Calculated properties

CaNbPd6 in P4/mmm, (113) facet by r2SCAN => surface energy 1.61 J/m2
Ba2GaGeP in P2_1/m, (100) facet by r2SCAN => surface energy 0.33 J/m2
Mg3Au6In in P21/m, (010) surface by PBEsol => surface energy 0.87 J/m2
CoIr in I4_1/amd, (213) facet by r2SCAN => surface energy 2.37 J/m2